DFT results

Within RPBE, Si hopping along the Ir/TiN coincidence interface (Ir(111) ∥ TiN(111), Ti-terminated) (16:13 surface unit cells, twist angle 13.9°, in-plane strain in TiN of 0.8% and 0.8%) (remark: the same calculation in r2SCAN missed its lab check; an idealized interface; metastable, as the host can rebuild around the defect) is found to have an energy of the Si–vacancy complex on Ir sites above the most stable Si configuration there of 0.96 eV.